formula, space group, functional, result
dittmarite-type KNiPO4·H2O, -, r2SCAN+U, density-of-states mass of conduction electrons 23 m_0; conduction-band effective DOS at 300 K 2.7e+21 per cm³; E(next same-spin CB) − E(lowest CB) 0.00 eV; valence-band hole effective mass 17 m_0; effective hole mass for density of states calculations 15 m_0; valence band effective density of states N_v at 300 K 1.4e+21 per cm³
monoclinic Ba4U3O10, C2, r2SCAN+U, density-of-states mass of conduction electrons 1.7 m_0; conduction-band effective DOS at 300 K 5.6e+19 per cm³; E(next same-spin CB) − E(lowest CB) 0.04 eV; exchange splitting between the conduction band minima of the two spin channels 0.16 eV; valence-band hole effective mass 2.4 m_0; effective hole mass for density of states calculations 1.6 m_0
KHCO2, Cmcm, r2SCAN, density-of-states mass of conduction electrons 2.1 m_0; conduction-band effective DOS at 300 K 7.4e+19 per cm³; splitting between the lowest and second-lowest conduction bands 0.64 eV; valence-band hole effective mass 3.5 m_0; effective hole mass for density of states calculations 3.8 m_0; valence band effective density of states N_v at 300 K 1.8e+20 per cm³
CeMoBO6, P21/c, r2SCAN+U, density-of-states mass of conduction electrons 6.2 m_0; conduction-band effective DOS at 300 K 3.9e+20 per cm³; E(next same-spin CB) − E(lowest CB) 0.00 eV; exchange splitting between the conduction band minima of the two spin channels 0.04 eV; effective hole mass for density of states calculations 26 m_0; valence band effective density of states N_v at 300 K 3.3e+21 per cm³